NbAl3 in I4/mmm, P trapped at a vacancy of Nb, P next to 8 Al / r²SCAN / shortest P-Al interatomic distance 2.40 Å / d(P–V_Nb) with the vacancy at the nearest ideal Nb site 0.90 Å